DFT results

Within r2SCAN+U, Sr2NiRuO6 in No. 128 is found to have a formation enthalpy of -2.08 eV/atom.

Pb2MgFeO6 in No. 146 was studied in r2SCAN+U, where its formation enthalpy equals -1.59 eV/atom.